DFT results

## Ga2Se2Te (space group I41md, No. 109), +0.75% biaxial strain in the (001) plane
r2SCAN+D3(BJ) results
electron effective mass m*: 0.42 m₀